Within r²SCAN, monoclinic ordered CsZnAs<sub>0.5</sub>P<sub>0.5</sub> (#12) is found to have a ΔE<sub>f</sub> of -0.55 eV per atom.